First-principles data

At the PBEsol+SOC level, Fe3PbSn2 in P6/mmm (remark: not the ground state) shows a density of states within about 0.2 eV of the Fermi level of 0.814 states/eV per atom, a largest spin moment on one atom of 1.954 μB and a largest orbital moment on one atom, in size of 0.067 μB.